crystal & space group & functional & mean atomic volume [Å³/atom] \\
\hline
beta-Nb2C & P-31m & DFT-r2SCAN & 14 \\
WIr₃Si₄ & #11 & DFT-r2SCAN & 14 \\
LaTiSbS₆ & #26 & r²SCAN+rVV10 & 22 \\
Nb4C3N & R-3m & DFT-r2SCAN & 11 \\